At the HSE06 + spin-orbit coupling level, electrons in monoclinic ordered ZnTe0.5S0.5 [Cm] shows a Seebeck coefficient at 900 K (doping 1e+18 per cm³) of -414 μV/K, a Seebeck coefficient at 900 K (doping 1e+19 per cm³) of -224 μV/K and a Seebeck coefficient at 900 K (doping 1e+20 per cm³) of -95 μV/K.